Calculated properties

When GeCl4 on clean α-Al2O3(0001) (associative (non-dissociative) adsorption at 0.73 nm⁻²) is calculated with ωB97M-V//r2SCAN+rVV10 (remark: not checked against measurements; at best metastable, as a reacted form is lower in r2SCAN+rVV10), the adsorption energy, defined as E(adsorbate/surface) − E(surface) − E(free adsorbate) is -0.81 eV.
When Si2H6 adsorbed at the bare (-111) face of monoclinic HfO2 (associative (non-dissociative) adsorption at 0.76 nm⁻²) is calculated with rev-vdW-DF2//r2SCAN+rVV10 (remark: not checked against measurements; at best metastable, as a reacted form is lower in r2SCAN+rVV10), the adsorption energy, defined as E(adsorbate/surface) − E(surface) − E(free adsorbate) is -0.82 eV.
We ran r2SCAN+rVV10 on MeSH adsorbed on β-Si3N4(0001) with 6.0 F and 6.0 NH per nm² (coverage 0.67 per nm², intact) (remark: not checked against measurements) and found that its adsorption energy, defined as E(adsorbate/surface) − E(surface) − E(free adsorbate) is -0.45 eV.
We ran ωB97M-V//r2SCAN+rVV10 on HCl on an amorphous SiO2 film surface with [OH] = 4.1 nm⁻² (associative (non-dissociative) adsorption at 0.69 nm⁻²) (remark: the same calculation in r2SCAN+rVV10 missed its lab check; one small patch, and a learned potential made the glass; the surface is metastable, as it has a lower form) and found that its adsorption energy, defined as E(adsorbate/surface) − E(surface) − E(free adsorbate) is -0.41 eV.
When AlCl3 on Cl-terminated Si(111), all top-layer Si dangling bonds capped by Cl (associative (non-dissociative) adsorption at 0.87 nm⁻²) is calculated with rev-vdW-DF2//r2SCAN+rVV10 (remark: not checked against measurements; counts from the monomer, though the vapour can be largely dimers), the adsorption energy, defined as E(adsorbate/surface) − E(surface) − E(free adsorbate) is -0.32 eV.
When the CH3CH2I/Mo(110) adsorption system is calculated with optB88-vdW//rev-vdW-DF2 (remark: the same calculation in rev-vdW-DF2 missed its lab check), the energy of adsorption (negative = exothermic) is -1.41 eV and the formation energy referenced to gas-phase CH4, HI and H2 is -0.21 eV.
When WOCl4 adsorbed on the clean anatase TiO2(101) surface (associative (non-dissociative) adsorption at 0.86 nm⁻²) is calculated with ωB97M-V//r2SCAN+rVV10 (remark: not checked against measurements; partly dissociated, with a bond stretched by over 18%; at best metastable, as a reacted form is lower in r2SCAN+rVV10), the adsorption energy, defined as E(adsorbate/surface) − E(surface) − E(free adsorbate) is -1.82 eV.
When atomic fluorine adsorbed on iridium (211) with hydrogen preadsorbed at 5.5 atoms/nm² (1.09 nm² surface supercell) is calculated with r2SCAN+rVV10//rev-vdW-DF2 (remark: the same calculation in rev-vdW-DF2 missed its lab check on clean surfaces), the energy of adsorption (negative = exothermic) is -3.62 eV and the change in adsorption energy relative to the clean surface (positive = weaker binding) is 0.57 eV.
When ZnEt2 adsorbed on fluorinated monoclinic ZrO2(-111), with 18.0 F per nm² (associative (non-dissociative) adsorption at 0.75 nm⁻²) is calculated with rev-vdW-DF2//r2SCAN+rVV10 (remark: not checked against measurements; the surface is metastable, as it has a lower form; a bond of the surface opens), the adsorption energy, defined as E(adsorbate/surface) − E(surface) − E(free adsorbate) is -0.46 eV.
We ran optB88-vdW//rev-vdW-DF2 on atomic I adsorbed on Ni/Si-terminated NiSi(111) precovered with 1.9 (Cp) per nm² (1.54 nm² surface supercell) (remark: the same calculation in rev-vdW-DF2 missed its lab check on clean surfaces) and found that its energy of adsorption (negative = exothermic) is -2.97 eV.
When HfCl4 adsorbate on a clean wurtzite ZnO(10-10) slab (associative (non-dissociative) adsorption at 0.75 nm⁻²) is calculated with r2SCAN+rVV10 (remark: not checked against measurements), the adsorption energy, defined as E(adsorbate/surface) − E(surface) − E(free adsorbate) is -4.05 eV.
We ran rev-vdW-DF2 on Rh(acac)(CO)2 adsorbed on Rh(111) precovered with 5.7 NH per nm² (1.57 nm² cell, acac: acetylacetonate) (remark: this method missed its lab check on clean surfaces) and found that its energy of adsorption (negative = exothermic) is -2.42 eV and its change in adsorption energy relative to the clean surface (positive = weaker binding) is 0.85 eV.
We ran RPBE//rev-vdW-DF2 on SiBr2* on Si-terminated Mo5Si3(110) (remark: the same calculation in rev-vdW-DF2 missed its lab check) and found that its energy of adsorption (negative = exothermic) is -1.80 eV and its formation energy referenced to gas-phase HBr, SiH4 and H2 is -1.94 eV.
When atomic hydrogen on the bare Co(0001) surface (adsorbate loading of 1.19 per nm²) is calculated with vdW-DF2 (remark: the same calculation in r2SCAN+rVV10 missed its lab check), the adsorption energy, defined as E(adsorbate/surface) − E(surface) − E(free adsorbate) is -2.67 eV and the adsorption energy referenced to half a gas-phase H2 molecule is -0.22 eV.
We ran optB88-vdW//rev-vdW-DF2 on HN(CH3)2 adsorbed on CoSi(100) exposing both Co and Si atoms (remark: the same calculation in rev-vdW-DF2 missed its lab check) and found that its energy of adsorption (negative = exothermic) is -1.51 eV and its formation energy referenced to gas-phase CH4, NH3 and H2 is 0.37 eV.
We ran RPBE-D3//r2SCAN+rVV10 on H2S on Cl-terminated Ge(111), all top-layer Ge dangling bonds capped by Cl (associative (non-dissociative) adsorption at 0.80 nm⁻²) (remark: not checked against measurements) and found that its adsorption energy, defined as E(adsorbate/surface) − E(surface) − E(free adsorbate) is -0.16 eV.
We ran RPBE on CO on the Ti-ended clean TiN(111) slab (associative (non-dissociative) adsorption at 1.08 nm⁻²) (remark: the same calculation in r2SCAN+rVV10 missed its lab check; the slab's magnetism is unchecked) and found that its adsorption energy, defined as E(adsorbate/surface) − E(surface) − E(free adsorbate) is -2.48 eV.
We ran HSE06-D3//r2SCAN+rVV10 on Pt(MeCp)Me3 adsorbed on bare bixbyite Y2O3(111) (associative (non-dissociative) adsorption at 0.52 nm⁻²) (remark: not checked against measurements; partly dissociated, with a bond stretched by over 18%) and found that its adsorption energy, defined as E(adsorbate/surface) − E(surface) − E(free adsorbate) is -1.65 eV.
We ran r2SCAN+rVV10 on MgCp2 adsorbed on bare RuAl(110) (associative (non-dissociative) adsorption at 1.00 nm⁻²) (remark: this method missed its lab check; partly dissociated, with a bond stretched by over 18%; at best metastable, as a reacted form is lower in r2SCAN+rVV10) and found that its adsorption energy, defined as E(adsorbate/surface) − E(surface) − E(free adsorbate) is -1.91 eV.
We ran optB88-vdW//rev-vdW-DF2 on Al(C2H5)F2 adsorbed on RhAl(110) exposing both Al and Rh atoms (remark: the same calculation in rev-vdW-DF2 missed its lab check) and found that its energy of adsorption (negative = exothermic) is -2.03 eV and its formation energy taking Al(s), CH4(g), HF(g) and H2(g) as the reference states is -3.58 eV.
We ran vdW-DF2 on EtOH adsorbed on bare RuO2(110) (associative (non-dissociative) adsorption at 0.85 nm⁻²) (remark: the same calculation in r2SCAN+rVV10 missed its lab check) and found that its adsorption energy, defined as E(adsorbate/surface) − E(surface) − E(free adsorbate) is -1.45 eV.
We ran optB88-vdW//rev-vdW-DF2 on SiI3CH3 adsorbed on tetragonal MoSi2(110) with mixed Mo/Si termination (remark: the same calculation in rev-vdW-DF2 missed its lab check) and found that its energy of adsorption (negative = exothermic) is -2.94 eV and its formation energy (gas-phase reference states: CH4, SiH4, HI, H2) is -4.94 eV.
We ran RPBE on atomic hydrogen on the bare Cu(110) surface (adsorbate loading of 0.93 per nm²) (remark: the same calculation in r2SCAN+rVV10 missed its lab check) and found that its adsorption energy, defined as E(adsorbate/surface) − E(surface) − E(free adsorbate) is -2.35 eV and its adsorption energy referenced to half a gas-phase H2 molecule is -0.06 eV.
When BCl3 over fluorinated c-In2O3(111) (bixbyite, 3.4 F_br per nm²) (associative (non-dissociative) adsorption at 0.56 nm⁻²) is calculated with rev-vdW-DF2//r2SCAN+rVV10 (remark: not checked against measurements), the adsorption energy, defined as E(adsorbate/surface) − E(surface) − E(free adsorbate) is -1.81 eV.
We ran rev-vdW-DF2 on CH3CHO adsorbed on Si-terminated CoSi2(111) (remark: this method missed its lab check) and found that its energy of adsorption (negative = exothermic) is -1.06 eV and its formation energy referenced to gas-phase CH4, H2O and H2 is 1.49 eV.
When Ru(EtCp)(dmpd) adsorbed on Ru(10-11) (dmpd: 2,4-dimethylpentadienyl) is calculated with r2SCAN+rVV10//rev-vdW-DF2 (remark: the same calculation in rev-vdW-DF2 missed its lab check), the energy of adsorption (negative = exothermic) is -2.29 eV and the formation energy w.r.t. Ru(s) + CH4(g) + H2(g) is 13.50 eV.
When Hf(NEtMe)4 adsorbed on a free monolayer of h-BN (associative (non-dissociative) adsorption at 0.74 nm⁻²) is calculated with rev-vdW-DF2//r2SCAN+rVV10 (remark: not checked against measurements), the adsorption energy, defined as E(adsorbate/surface) − E(surface) − E(free adsorbate) is -0.70 eV.